Simulation summary

## AuSbZr₂O₆ in P4/mmm, no. 123
MACE-MPA-0 (machine-learned potential) results
V/N: 14.1 Å³/atom

## Li₂TaNbO₆ in C2, no. 5
MACE-MPA-0+D3(BJ) (machine-learned potential) results
V/N: 12.0 Å³/atom